Calculated properties

| formula | system | method | remark | result |
|---|---|---|---|---|
| (100) 180° DW in polar Pca21-phase HfO2 | with the tetragonal pattern reversed and the polar layers in register, strained across the polar axis by 0% along a and -1.5% along b | LDA on r²SCAN+rVV10 geometries | not checked against measurements | wall energy 225.6 mJ/m²; barrier for the whole wall to move one step (with oxygen crossing the cation plane) 46.9 mJ/m² |
| 180° domain wall parallel to (10-10) in SiC (wurtzite, P6_3mc) | the zigzag inversion boundary IDB* | LDA on r²SCAN+rVV10 geometries | not checked against measurements | wall energy 495.4 mJ/m²; barrier for the whole wall to move one step 957.5 mJ/m² |
| the 180° domain wall on (11-20) in wurtzite GaN | the armchair inversion boundary, at +1% biaxial strain across the polar axis | DFT (r2SCAN) | not checked against measurements | wall energy 352.4 mJ/m²; barrier for the whole wall to move one step 293.5 mJ/m²; change in polarization across the wall 259.6 μC/cm² |
| the 180° domain wall on (11-20) in wurtzite Zn0.833Mg0.167O | the armchair inversion boundary, one random arrangement of 240 sites | r²SCAN+rVV10 | not checked against measurements | wall energy 205 mJ/m²; mean barrier for the wall to move one step, held flat 126 mJ/m² |
| (100) 180° DW in polar Pca21-phase ZrO2 | with the tetragonal pattern kept and the polar layers in register, at +1% biaxial strain across the polar axis | r²SCAN+rVV10 | not checked against measurements | wall energy 192.7 mJ/m²; barrier for the whole wall to move one step (with oxygen staying in its cation tetrahedron) 70.9 mJ/m²; field that removes the barrier for the whole wall to move at 0 K (with oxygen staying in its cation tetrahedron) 6.9 MV/cm; change in polarization across the wall (with oxygen staying in its cation tetrahedron) 99.8 μC/cm²; expansion across the wall 3 pm |
| the 180° domain wall on (11-20) in wurtzite Al0.583Mg0.208Ti0.208N | the armchair inversion boundary, one random arrangement of 240 sites | r²SCAN on r²SCAN+rVV10 geometries | not checked against measurements | wall energy 218 mJ/m²; mean barrier for the wall to move one step, held flat 206 mJ/m² |
| 180° domain wall parallel to (11-20) in Al0.833Sc0.083Ga0.083N (wurtzite, P6_3mc) | the armchair inversion boundary, one random arrangement of 240 sites | r²SCAN on r²SCAN+rVV10 geometries | not checked against measurements | wall energy 270 mJ/m²; mean barrier for the wall to move one step, held flat 296 mJ/m² |
| the 180° domain wall on (010) in polar orthorhombic (Pca21) Hf0.821Ce0.179O2 | with the tetragonal pattern reversed and the polar layers in register, which is locally Pbca, one random arrangement of 168 sites | HSE06 on r²SCAN+rVV10 geometries | not checked against measurements | wall energy -4 mJ/m²; mean barrier for the wall to move one step, held flat (with oxygen crossing the cation plane) 351 mJ/m² |
| the 180° domain wall on (100) in tetragonal PbTi0.583Zr0.417O3 | one random arrangement of 180 sites | r²SCAN+rVV10 | not checked against measurements | wall energy 142 mJ/m² |
| the 180° domain wall on (21-30) in wurtzite Al0.583Ga0.417N | an IDB* with a kink every 2½ cells, whose step moves those kinks, one random arrangement of 216 sites | r²SCAN+rVV10 | not checked against measurements | wall energy 342 mJ/m² |
| 180° domain wall parallel to (21-30) in ZnS (wurtzite, P6_3mc) | an IDB* with a kink every 2½ cells, whose step moves those kinks, at +2% biaxial strain across the polar axis | DFT-PBEsol | not checked against measurements | wall energy 149.7 mJ/m²; barrier for the whole wall to move one step 79.4 mJ/m²; change in polarization across the wall 122.8 μC/cm² |
| 180° domain wall parallel to (21-30) in CdS (wurtzite, P6_3mc) | an IDB* with a kink every 2½ cells, whose step moves those kinks, at +3% biaxial strain across the polar axis | LDA on r²SCAN+rVV10 geometries | not checked against measurements | wall energy 108.4 mJ/m²; barrier for the whole wall to move one step 52.0 mJ/m² |
| 180° domain wall parallel to (21-30) in Ga0.815Sc0.185N (wurtzite, P6_3mc) | an IDB* with a kink every 2½ cells, whose step moves those kinks, one random arrangement of 216 sites | r²SCAN+rVV10 | not checked against measurements | wall energy 297 mJ/m² |
| 180° domain wall parallel to (11-20) in Al0.750Mg0.125Hf0.125N (wurtzite, P6_3mc) | the armchair inversion boundary, one random arrangement of 240 sites | r²SCAN+rVV10 | not checked against measurements | wall energy 268 mJ/m²; mean barrier for the wall to move one step, held flat 194 mJ/m² |
| (100) 180° DW in polar Pca21-phase Hf0.5Zr0.5O2 | with the tetragonal pattern reversed and the polar layers in register, cations ordered in planes that alternate along c, at -1% biaxial strain across the polar axis | LDA on r²SCAN+rVV10 geometries | not checked against measurements; the cell's two walls differ | wall energy 221.1 mJ/m²; barrier for the whole wall to move one step (with oxygen crossing the cation plane) 53.3 mJ/m² |
| the 180° domain wall on (11-20) in wurtzite Al0.667Gd0.333N | the armchair inversion boundary, one random arrangement of 240 sites | PBEsol on r²SCAN+rVV10 geometries | not checked against measurements | wall energy 200 mJ/m²; mean barrier for the wall to move one step, held flat 163 mJ/m² |
| the 180° domain wall on (31-40) in wurtzite BN | an IDB* with a kink every 3½ cells, whose step moves those kinks, at +2% biaxial strain across the polar axis | LDA on r²SCAN+rVV10 geometries | not checked against measurements | wall energy 877.4 mJ/m²; barrier for the whole wall to move one step 455.5 mJ/m² |
| (110) 180° DW in the tetragonal phase of KNbO3 | at -2% biaxial strain across the polar axis | r²SCAN+rVV10 | not checked against measurements | wall energy 30.3 mJ/m²; change in polarization across the wall 105.1 μC/cm²; expansion across the wall 1 pm; largest Bloch-like polar displacement in the wall 0.000 Å |
| 180° domain wall parallel to (10-10) in ZnO (wurtzite, P6_3mc) | the zigzag inversion boundary IDB*, at +3% biaxial strain across the polar axis | DFT (r2SCAN) | not checked against measurements | wall energy 133.3 mJ/m²; barrier for the whole wall to move one step 145.0 mJ/m²; change in polarization across the wall 144.0 μC/cm² |
| 180° domain wall parallel to (11-20) in Zn0.833Ca0.167O (wurtzite, P6_3mc) | the armchair inversion boundary, one random arrangement of 240 sites | r²SCAN+rVV10 | not checked against measurements | wall energy 176 mJ/m²; mean barrier for the wall to move one step, held flat 111 mJ/m² |
| 180° domain wall parallel to (10-10) in Al0.500Mg0.250Hf0.250N (wurtzite, P6_3mc) | the zigzag inversion boundary IDB*, one random arrangement of 216 sites | PBEsol on r²SCAN+rVV10 geometries | not checked against measurements | wall energy 149 mJ/m²; mean barrier for the wall to move one step, held flat 201 mJ/m² |
| the 180° domain wall on (11-20) in wurtzite AlP | the armchair inversion boundary | DFT-PBEsol | not checked against measurements | wall energy 231.7 mJ/m²; barrier for the whole wall to move one step 229.8 mJ/m²; change in polarization across the wall 184.1 μC/cm² |
| (010) 180° DW in polar Pca21-phase Hf0.125Zr0.875O2 | with the tetragonal pattern reversed and the polar layers in register, which is locally Pbca, one random arrangement of 168 sites | HSE06 on r²SCAN+rVV10 geometries | not checked against measurements | wall energy 8 mJ/m²; mean barrier for the wall to move one step, held flat (with oxygen staying in its cation tetrahedron) 478 mJ/m² |
| 180° domain wall parallel to (11-20) in Al0.833B0.167N (wurtzite, P6_3mc) | the armchair inversion boundary, one random arrangement of 240 sites | r²SCAN on r²SCAN+rVV10 geometries | not checked against measurements | wall energy 315 mJ/m²; mean barrier for the wall to move one step, held flat 289 mJ/m² |